Calculated properties

Crystal  Symmetry  System  Theory  Surface energy [J/m^2]
CaFeF5  P21/c, No. 14  (10-4)-oriented surface, terminated by a half layer of F, with a half layer of CaFeF, a half layer of F and 2 F beneath  r2SCAN+U  0.5